Calculated properties

Crystal; System; Functional; Remark; IE of occupied level 3, numbered from the top with degenerate levels merged [eV]
gaseous HCl; name: hydrogen chloride; G0W0@ωB97X-D3(BJ)//ωB97X-D3(BJ); not checked against measurements; 26.2